| compound | space group | system | functional | remark | result |
|---|---|---|---|---|---|
| bixbyite indium oxide | Ia-3 | nitrogen–vacancy complex (N_O–V_O), charge +1, C1 symmetry, local vibrational mode: the only one | DFT (r2SCAN) | its lab check passed, but had no case like this | isotope shift of the harmonic wavenumber (¹⁵N in place of ¹⁴N at the defect's N) -17.9 cm-1 |
| monoclinic hafnium oxide | P2₁/c | carbon–silicon complex (C_O–Si_Hf), charge +3, at a 3-fold site of O, C1 symmetry, local vibrational mode: the 2nd highest of 2, mainly a stretch of O-C | DFT (r2SCAN) | its lab check passed, but had no case like this | isotope shift of the harmonic wavenumber (¹³C in place of ¹²C at the defect's C) -27.6 cm-1; isotope shift of the harmonic wavenumber (³⁰Si in place of ²⁸Si at the defect's Si) -0.9 cm-1; isotope shift of the harmonic wavenumber (¹⁸O in place of ¹⁶O at an O 1.39 Å from the defect's C) -13.7 cm-1 |
| α-quartz silica | P3₂21 | boron–vacancy complex (B_Si–V_O), charge +1, C1 symmetry, local vibrational mode: the 3rd highest of 4, in a phonon gap | DFT (r2SCAN) | its lab check passed, but had no case like this | isotope shift of the harmonic wavenumber (¹⁰B in place of ¹¹B at the defect's B) 6.9 cm-1 |
| diamond cubic Si | Fd-3m | B on Si's site next to N on Si's site, charge 0, C3v symmetry, local vibrational mode: the 2nd highest of 2, 2-fold degenerate | DFT (r2SCAN) | - | isotope shift of the harmonic wavenumber (¹⁵N in place of ¹⁴N at the defect's N) -17.4 cm-1 |
| 4H-silicon carbide | - | boron–carbon complex (B_Si–C_Si), 4H polytype, charge +1, C1 symmetry, local vibrational mode: the 2nd highest of 5 found about its light atoms, mostly of atoms other than the defect's C and B, in a phonon gap | DFT (r2SCAN) | its lab check passed, but had no case like this; the structure may be metastable in r2SCAN; the structure changed as it relaxed; further local modes may be missing | isotope shift of the harmonic wavenumber (¹³C in place of ¹²C at the defect's C) -1.0 cm-1 |
| wurtzite GaN | P63mc | Sn on Ga's site next to interstitial H, charge 0, Cs symmetry, local vibrational mode: the 2nd highest of 3 | DFT (r2SCAN) | - | isotope shift of the harmonic wavenumber (D in place of the defect's H) -349.5 cm-1; harmonic H/D wavenumber ratio (D in place of the defect's H) 1.366 |
| monoclinic ZrO2 | P21/c | vacancy of O next to interstitial H, charge -1, at a 4-fold site of O, C1 symmetry, local vibrational mode: the 2nd highest of 2 | DFT (r2SCAN) | the structure may be metastable in r2SCAN | isotope shift of the harmonic wavenumber (¹⁸O in place of ¹⁶O at an O 2.32 Å from the defect's H) -1.9 cm-1 |
| beta-silicon nitride | P6₃/m | carbon–hydrogen complex (C_Si–Hᵢ), charge -1, Cs symmetry, local vibrational mode: the 3rd highest of 4 found about its light atoms, a bend or wag of H across its bond to C | DFT (r2SCAN) | the defect has a further local mode, which wasn't calculated | isotope shift of the harmonic wavenumber (¹³C in place of ¹²C at the defect's C) -1.1 cm-1 |
| α-alumina | R-3c | carbon–hydrogen complex (C_O–Hᵢ), charge -1, C1 symmetry, local vibrational mode: the highest of 4, mainly a stretch of C-H | DFT (r2SCAN) | - | isotope shift of the harmonic wavenumber (D in place of the defect's H) -861.2 cm-1; harmonic H/D wavenumber ratio (D in place of the defect's H) 1.367; isotope shift of the harmonic wavenumber (¹³C in place of ¹²C at the defect's C) -8.2 cm-1 |
| zinc-blende indium phosphide | F-43m | vacancy–hydrogen complex (V_In–Hᵢ), charge -2, C3v symmetry, local vibrational mode: the highest of 3, mainly a stretch of P-H | DFT (r2SCAN) | - | isotope shift of the harmonic wavenumber (D in place of the defect's H) -664.0 cm-1; harmonic H/D wavenumber ratio (D in place of the defect's H) 1.392 |
| InGaZnO₄ (IGZO) | P2/m | hydrogen–oxygen complex (Hᵢ–Oᵢ), Ga and Zn ordered in rows, charge +1, C1 symmetry, local vibrational mode: the highest of 4, mainly a stretch of O-H | DFT (r2SCAN) | rough, as the stretch pulls hard on its neighbours | isotope shift of the harmonic wavenumber (D in place of the defect's H) -897.2 cm-1; harmonic H/D wavenumber ratio (D in place of the defect's H) 1.375; isotope shift of the harmonic wavenumber (¹⁸O in place of ¹⁶O at an O 0.99 Å from the defect's H) -10.2 cm-1 |
| B4 zinc oxide | - | native oxygen interstitial, charge +1, C1 symmetry, local vibrational mode: the only one, mainly a stretch of O-O | DFT (r2SCAN) | its lab check passed, but had no case like this; a nearby empty level may soften the modes too much | isotope shift of the harmonic wavenumber (¹⁸O in place of ¹⁶O at the defect's O) -28.1 cm-1; isotope shift of the harmonic wavenumber (¹⁸O in place of ¹⁶O at an O 1.36 Å from the defect's O) -27.9 cm-1 |
| zinc-blende Si₀.₅Ge₀.₅ | - | hydrogen–oxygen complex (Hᵢ–Oᵢ), an ordered alloy, charge -1, Cs symmetry, local vibrational mode: the 4th highest of 8, a bend or wag of H across its bond to Si | DFT (r2SCAN) | - | isotope shift of the harmonic wavenumber (D in place of the defect's H) -216.7 cm-1; harmonic H/D wavenumber ratio (D in place of the defect's H) 1.380; isotope shift of the harmonic wavenumber (³⁰Si in place of ²⁸Si at a Si 1.60 Å from the defect's H) -0.7 cm-1 |